First-principles data

| Compound | System | Functional | Remark | Result |
|---|---|---|---|---|
| P substituting for Si at the Σ3 (112)[1-10] symmetric tilt grain boundary in fluorite CoSi2 | substituting for Si 1.4 Å from the boundary plane, one solute atom per 1.04 nm² | r2SCAN | not checked against measurements | segregation energy from substitutional solution in the CoSi2 bulk (negative when the solute is bound) 0.01 eV |
| P substituting for Co at the coincidence interface of Si-terminated CoSi2(111) with Si-terminated 3C-SiC(111) | on the most loosely packed Co site, 1.10 nm²/solute, 9:13 matched surface cells, rotated 13.9°, SiC strained by 1.5%/1.5% | r2SCAN | not checked against measurements; an idealized interface, with no sites tried inside the SiC | segregation energy from substitutional solution in the CoSi2 bulk (negative when the solute is bound) 0.28 eV |
| Co-for-Si substitution at the Ti(0001)/Si-terminated CoSi2(111) CSL interface | one antisite atom per 0.86 nm², matched at 7:12 surface cells, rotated by 10.9°, Ti strained by -2.2% and -2.2% | PBEsol | not checked against measurements; an idealized interface, with no sites tried inside the Ti; the partner has distorted; the interface was relaxed in a higher electronic state | solute segregation energy to the energetically preferred site from a substitutional site in bulk CoSi2 (negative if bound) -0.23 eV |
| atom of cobalt in place of silicon at the coincidence boundary between Si-terminated (111) CoSi2 and Ta-terminated (0001) TaN of the WC structure type | interface area per antisite atom 0.86 nm², commensurate at 7:12 surface cells, 10.9° twist, TaN strains -2.2% / -2.2% | RPBE | not checked against measurements; an idealized interface, with no sites tried inside the TaN; the antisite atom relaxes over 1 Å off that site | solute segregation energy to the energetically preferred site from a substitutional site in bulk CoSi2 (negative if bound) -0.63 eV |
| Co substituting for Si at the coincidence interface of Si-terminated CoSi2(111) with β-Si3N4(0001) | substituting on the most compressed Si site, one antisite atom per 0.49 nm², matched at 4:1 surface cells, rotated by 0°, Si3N4 strained by -1.2% and -1.2% | r2SCAN | not checked against measurements; an idealized interface, with no sites tried inside the Si3N4; the antisite atom relaxes over 1 Å off that site | segregation energy from substitutional solution in the CoSi2 bulk (negative when the solute is bound) -0.03 eV |
| S substituting for Co at the coincidence interface of Si-terminated CoSi2(111) with N-terminated wurtzite AlN(000-1) | substituting for Co 1.4 Å from the interface plane, one solute atom per 1.10 nm², matched at 9:13 surface cells, rotated by 13.9°, AlN strained by 0.7% and 0.7% | r2SCAN | not checked against measurements; an idealized interface, with no sites tried inside the AlN; the solute relaxes over 1 Å off that site | segregation energy from substitutional solution in the CoSi2 bulk (negative when the solute is bound) -0.80 eV |